Simulation summary

[r2SCAN] Cu₃TiSi₃ [Amm2]: net spin moment = 0.00 Bohr magnetons per atom
[r2SCAN] BeOsKH₇ [P2₁]: atomic volume = 11.2 Å³ per atom
[r2SCAN] RuFeSc₂ [Fm3̄m]: maximum local moment m_max = 2.39 μB, Js = 0.00 T, magnitude of the spin polarisation P at the Fermi energy = 0.00 %, energy change from FM to the most stable non-FM ordering = -248 meV per magnetic atom
[r2SCAN] Ti2CrGa5 [P4/mmm]: formation energy from the elements = -0.35 eV/atom
[r2SCAN+rVV10] Cs2Te [I-42d]: net spin moment = 0.00 Bohr magnetons per atom
[r2SCAN] CaMnZnP2 [P21/c]: atomic volume = 19.2 Å³ per atom
[r2SCAN] NiRuTe4 [P-1]: density ρ = 7.48 g/cm³, energy of cohesion = 3.56 eV/atom, density of states at the Fermi level = 0.351 per eV per atom
[r2SCAN] RuLiO₃ [R3c]: shear modulus = 99 GPa, Young's modulus (Y) = 247 GPa
[r2SCAN] Cu2RuWO6 [P-1]: formation energy from the elements = -1.38 eV/atom
[r2SCAN+rVV10] BiCuC₂O₆ [P1̄]: atomic volume = 13.0 Å³ per atom
[PBEsol] RuFe₃CaSrSi₄ [P4/nmm]: formation energy from the elements = -0.50 eV/atom
[r2SCAN] 1T-zirconium disulfide: atomic volume = 24.0 Å³ per atom
[G0W0 from HSE06] MgZn4VO6 [C2/m], start: HSE06: bandgap from single-shot GW on top of HSE06 = 1.75 eV, G0W0/HSE06 lowest spin-allowed direct bandgap = 1.78 eV, splitting between majority- and minority-spin conduction band edges in HSE06-based G0W0 = 0.00 eV, energy separation between spin-up and spin-down valence band maxima from one-shot GW on HSE06 = 0.00 eV
[r2SCAN+rVV10] TiTeF8 [P21/c]: calculated direct gap Eg^dir = 4.34 eV
[r2SCAN+rVV10] AgSbTe₃ [P2₁/m]: atomic volume = 28.6 Å³ per atom
[HSE06] Tc₃Pb₂O₈ [P2/m]: calculated band-gap energy = 1.98 eV
[r2SCAN] CrPtO₄ [I4₁md], (100)-oriented surface: surface energy γ = 1.34 J/m^2
[PBEsol] Cu₂Ni₆Co₂H₅ [P3̄m1], (0001)-oriented surface: surface energy γ = 1.44 J/m^2
[derived from diffusion Monte Carlo on cohesion (with LDA's fixed nodes) and from the RPA on formation and cohesion (on r2SCAN's orbitals)] cubic BAs [F-43m]: RPA underestimate of E_coh = 0.27 eV/atom
[r2SCAN] Tc2MnB [Cmcm], (041) surface: WF = 4.44 eV
[r2SCAN] Li₃NaN [Fd3̄m]: atomic volume = 15.8 Å³ per atom
[r2SCAN+rVV10] ScAs₃Se₆ [C2/m]: atomic volume = 23.8 Å³ per atom
[r2SCAN] Ti4MnIn2Al [P4/mmm]: formation energy from the elements = -0.30 eV/atom
[r2SCAN+rVV10] NiZnY₂Se₅ [P3̄m1]: density ρ = 5.33 g/cm³, ΔE vs. competing phases = 136 meV per atom, energy of cohesion = 4.54 eV/atom, density of states at the Fermi level = 0.25 per eV per atom
[r2SCAN] W₄HfC₅ [P6₃/mmc], (101̄2)-oriented surface: surface energy γ = 3.24 J/m^2
[r2SCAN] ScSi2O6 [P-1]: density ρ = 3.00 g/cm³, ΔE vs. competing phases = 36 meV per atom, energy of cohesion = 6.45 eV/atom
[r2SCAN] Cu₂WV [P2₁/m] (remark: the magnetic order is undecided): net spin moment = 0.00 Bohr magnetons per atom
[r2SCAN] Nb₅Si₂ [Cmmm]: atomic volume = 16.9 Å³ per atom
[r2SCAN+rVV10] RuSc₂FeTe₆ [Pm]: atomic volume = 25.7 Å³ per atom
[r2SCAN] Zr₂SrO₅ [P6₃]: density ρ = 5.18 g/cm³, ΔE vs. competing phases = 122 meV per atom, energy of cohesion = 6.95 eV/atom
[r2SCAN+rVV10] Co₅SiP₂ [P1]: formation energy from the elements = -0.42 eV/atom
[r2SCAN] VCr2C [Cmcm]: density ρ = 7.03 g/cm³, ΔE vs. competing phases = 199 meV per atom, energy of cohesion = 4.92 eV/atom, density of states at the Fermi level = 0.72 per eV per atom